Calculated properties

crystal  symmetry  method  result
TlCoGaF6  C2  r²SCAN+U  Ga 4s orbital occupancy per atom 0.4; occupied Ga 4s band center relative to the valence band maximum -6.97 eV; Ga 4p orbital occupancy per atom 0.6; occupied Ga 4p band center relative to the valence band maximum -5.04 eV; F 2p orbital occupancy per atom 5.6; occupied F 2p band center relative to the valence band maximum -3.84 eV
Ni8Bi8SI  P4  r²SCAN  I 5p orbital occupancy per atom 5.5; EF-referenced center of mass of the occupied I 5p partial DOS -1.53 eV
Sc3AlC3  Pmma  r²SCAN  Sc 3d orbital occupancy per atom 1.8; EF-referenced center of mass of the occupied Sc 3d partial DOS -2.76 eV; Al 3p orbital occupancy per atom 2.3; EF-referenced center of mass of the occupied Al 3p partial DOS -2.82 eV; C 2p orbital occupancy per atom 3.3; EF-referenced center of mass of the occupied C 2p partial DOS -4.09 eV
La2Ag6Ga3  P-62m  r²SCAN  La 5d orbital occupancy per atom 2.2; EF-referenced center of mass of the occupied La 5d partial DOS -2.14 eV; La 4f orbital occupancy per atom 0.1; EF-referenced center of mass of the occupied La 4f partial DOS -1.69 eV; Ag 4d orbital occupancy per atom 9.8; EF-referenced center of mass of the occupied Ag 4d partial DOS -5.04 eV
PaRuAsH  P4/nmm  r²SCAN  As 4s orbital occupancy per atom 1.4; EF-referenced center of mass of the occupied As 4s partial DOS -12.23 eV; As 4p orbital occupancy per atom 3.2; EF-referenced center of mass of the occupied As 4p partial DOS -4.52 eV; H 1s orbital occupancy per atom 1.0; EF-referenced center of mass of the occupied H 1s partial DOS -5.19 eV
FeRuIr2  P4/mmm  r²SCAN  Fe 3d orbital occupancy per atom 6.5; EF-referenced center of mass of the occupied Fe 3d partial DOS -3.61 eV; Ru 4d orbital occupancy per atom 7.2; EF-referenced center of mass of the occupied Ru 4d partial DOS -3.32 eV; Ir 5d orbital occupancy per atom 7.9; EF-referenced center of mass of the occupied Ir 5d partial DOS -3.73 eV
Zr6TiAl5  Immm  r²SCAN  Zr 4d orbital occupancy per atom 3.2; EF-referenced center of mass of the occupied Zr 4d partial DOS -1.69 eV; Ti 3d orbital occupancy per atom 2.8; EF-referenced center of mass of the occupied Ti 3d partial DOS -1.14 eV; Al 3p orbital occupancy per atom 2.3; EF-referenced center of mass of the occupied Al 3p partial DOS -2.51 eV
TiCu6Al6  Immm  r²SCAN  Ti 3d orbital occupancy per atom 3.0; EF-referenced center of mass of the occupied Ti 3d partial DOS -1.45 eV; Cu 3d orbital occupancy per atom 9.7; EF-referenced center of mass of the occupied Cu 3d partial DOS -3.97 eV; Al 3p orbital occupancy per atom 2.5; EF-referenced center of mass of the occupied Al 3p partial DOS -4.00 eV
GdNi2O4  C2/c  r²SCAN+U  O 2p orbital occupancy per atom 5.0; occupied O 2p band center relative to the valence band maximum -2.95 eV
SrNbF6  R-3m  r²SCAN  Nb 4d orbital occupancy per atom 2.5; occupied Nb 4d band center relative to the valence band maximum -5.78 eV; F 2p orbital occupancy per atom 5.6; occupied F 2p band center relative to the valence band maximum -6.59 eV
Ca3Zn4Al2  C2/m  r²SCAN  Zn 3d orbital occupancy per atom 10; EF-referenced center of mass of the occupied Zn 3d partial DOS -7.30 eV; Al 3p orbital occupancy per atom 3.4; EF-referenced center of mass of the occupied Al 3p partial DOS -1.92 eV
Ba5Ag2Au5  C2/m  r²SCAN  Ba 5p orbital occupancy per atom 6.0; EF-referenced center of mass of the occupied Ba 5p partial DOS -14.25 eV; Ag 4d orbital occupancy per atom 9.9; EF-referenced center of mass of the occupied Ag 4d partial DOS -5.09 eV; Au 5d orbital occupancy per atom 9.8; EF-referenced center of mass of the occupied Au 5d partial DOS -4.46 eV
RbBa2MnCl8  P-1  r²SCAN+U+rVV10  Rb 4p orbital occupancy per atom 6.0; occupied Rb 4p band center relative to the valence band maximum -8.93 eV; Ba 5p orbital occupancy per atom 6.0; occupied Ba 5p band center relative to the valence band maximum -10.89 eV; Mn 3d orbital occupancy per atom 5.1; occupied Mn 3d band center relative to the valence band maximum -3.86 eV
Tl3La2AcTe6  C2/m  r²SCAN+rVV10  Ac 6d orbital occupancy per atom 1.9; Ac 5f orbital occupancy per atom 0.4; occupied Ac 5f band center relative to the valence band maximum -3.00 eV; Te 5s orbital occupancy per atom 1.7; occupied Te 5s band center relative to the valence band maximum -10.49 eV; Te 5p orbital occupancy per atom 4.5
Cu2AgZn2Ga2  C2/m  r²SCAN  Cu 3d orbital occupancy per atom 9.8; EF-referenced center of mass of the occupied Cu 3d partial DOS -3.58 eV; Ag 4d orbital occupancy per atom 9.7; EF-referenced center of mass of the occupied Ag 4d partial DOS -5.71 eV; Zn 3d orbital occupancy per atom 10; EF-referenced center of mass of the occupied Zn 3d partial DOS -7.99 eV
C18H15NO3  P-1  r²SCAN+rVV10  C 2p orbital occupancy per atom 2.7; occupied C 2p band center relative to the valence band maximum -4.59 eV; H 1s orbital occupancy per atom 0.7; occupied H 1s band center relative to the valence band maximum -5.30 eV; O 2p orbital occupancy per atom 4.5; occupied O 2p band center relative to the valence band maximum -3.51 eV
C4H9Li2MoNO9  C2/m  r²SCAN+U+rVV10  Mo 4d orbital occupancy per atom 3.4; occupied Mo 4d band center relative to the valence band maximum -3.29 eV; C 2p orbital occupancy per atom 2.4; occupied C 2p band center relative to the valence band maximum -5.39 eV; O 2p orbital occupancy per atom 4.8; occupied O 2p band center relative to the valence band maximum -2.60 eV
C24H20BNa  I-42m  r²SCAN+rVV10  B 2p orbital occupancy per atom 2.3; occupied B 2p band center relative to the valence band maximum -3.46 eV; C 2p orbital occupancy per atom 3.2; occupied C 2p band center relative to the valence band maximum -4.59 eV; H 1s orbital occupancy per atom 0.7; occupied H 1s band center relative to the valence band maximum -5.42 eV
RhPdCuGa  F-43m  r²SCAN  Rh 4d orbital occupancy per atom 8.5; EF-referenced center of mass of the occupied Rh 4d partial DOS -2.25 eV; Pd 4d orbital occupancy per atom 9.3; EF-referenced center of mass of the occupied Pd 4d partial DOS -3.38 eV; Cu 3d orbital occupancy per atom 9.7; EF-referenced center of mass of the occupied Cu 3d partial DOS -2.40 eV
GaGeSe3  P-31m  r²SCAN+rVV10  Se 4p orbital occupancy per atom 4.3; occupied Se 4p band center relative to the valence band maximum -2.48 eV
Li4FeO(PO4)2  C2/m  r²SCAN+U  Fe 3d orbital occupancy per atom 5.6; EF-referenced center of mass of the occupied Fe 3d partial DOS -6.08 eV; P 3p orbital occupancy per atom 1.1; EF-referenced center of mass of the occupied P 3p partial DOS -5.15 eV; O 2p orbital occupancy per atom 5.1; EF-referenced center of mass of the occupied O 2p partial DOS -3.03 eV
Bi3V16O32  P1  r²SCAN+U  Bi 6s orbital occupancy per atom 1.8; occupied Bi 6s band center relative to the valence band maximum -10.58 eV; Bi 6p orbital occupancy per atom 1.7; occupied Bi 6p band center relative to the valence band maximum -4.06 eV; V 3d orbital occupancy per atom 3.0; occupied V 3d band center relative to the valence band maximum -3.35 eV
CePuO5  C2/c  r²SCAN+U  Pu 5f orbital occupancy per atom 4.7; occupied Pu 5f band center relative to the valence band maximum -2.21 eV; O 2p orbital occupancy per atom 4.5; occupied O 2p band center relative to the valence band maximum -2.66 eV
C10H10Cl2Cr2N2O6  P21/c  r²SCAN+rVV10  C 2p orbital occupancy per atom 2.8; occupied C 2p band center relative to the valence band maximum -4.68 eV; O 2p orbital occupancy per atom 4.6; occupied O 2p band center relative to the valence band maximum -1.84 eV; Cl 3p orbital occupancy per atom 5.4; occupied Cl 3p band center relative to the valence band maximum -1.72 eV